First-principles data

cubic perovskite cesium zinc trifluoride, compare: structure
functional: LDA against the same structure
ΔE (LDA) relative to the lower-lying structure reported for this attempt: 22 meV per atom

PbF2 (P4/nmm), compare: structure
functional: LDA against the same structure
ΔE (LDA) relative to the lower-lying structure reported for this attempt: 24 meV per atom

Zr$_{2}$N$_{2}$Te (I4/mmm), compare: structure
functional: LDA against the same structure
ΔE (LDA) relative to the lower-lying structure reported for this attempt: 93 meV per atom

GdO(OH) (gadolinium oxyhydroxide) (Pmn2$_{1}$), compare: structure
functional: LDA against the same structure
ΔE (LDA) relative to the lower-lying structure reported for this attempt: 32 meV per atom

B1 indium nitride, compare: structure
functional: LDA against the same structure
ΔE (LDA) relative to the lower-lying structure reported for this attempt: 165 meV per atom

ZrOS (zirconium oxysulfide) (R$\bar{3}$m), compare: structure
functional: LDA against the same structure
ΔE (LDA) relative to the lower-lying structure reported for this attempt: 76 meV per atom

ScOs$_{2}$ (Fd$\bar{3}$m), compare: structure
functional: LDA against the same structure
ΔE (LDA) relative to the lower-lying structure reported for this attempt: 70 meV per atom

LiLuO$_{2}$ (I4$_{1}$/amd), compare: structure
functional: LDA against the same structure
ΔE (LDA) relative to the lower-lying structure reported for this attempt: 7 meV per atom

Ba$_{2}$CrPaO$_{6}$ (P4/mbm), compare: structure
functional: LDA against the same structure
ΔE (LDA) relative to the lower-lying structure reported for this attempt: 45 meV per atom

BaF$_{2}$ (barium fluoride) (P4/nmm), compare: structure
functional: LDA against the same structure
ΔE (LDA) relative to the lower-lying structure reported for this attempt: 54 meV per atom

CsCdAs (P6$_{3}$/mmc), compare: structure
functional: LDA against the same structure
ΔE (LDA) relative to the lower-lying structure reported for this attempt: 51 meV per atom

In(OH)$_{3}$ (indium hydroxide) (R3c), compare: structure
functional: LDA against the same structure
ΔE (LDA) relative to the lower-lying structure reported for this attempt: 77 meV per atom

BeAl$_{2}$O$_{4}$ (beryllium aluminate) (Fd$\bar{3}$m), compare: structure
functional: LDA against the same structure
ΔE (LDA) relative to the lower-lying structure reported for this attempt: 53 meV per atom

cubic dicalcium silicide, compare: structure
functional: LDA against the same structure
ΔE (LDA) relative to the lower-lying structure reported for this attempt: 43 meV per atom

Li2GeO3 (Cmc21), compare: structure
functional: LDA against the same structure
ΔE (LDA) relative to the lower-lying structure reported for this attempt: 46 meV per atom

quartz-type boron phosphate, compare: structure
functional: LDA against the same structure
ΔE (LDA) relative to the lower-lying structure reported for this attempt: 17 meV per atom

lambda-manganese dioxide, compare: structure
functional: LDA against the same structure
ΔE (LDA) relative to the lower-lying structure reported for this attempt: 154 meV per atom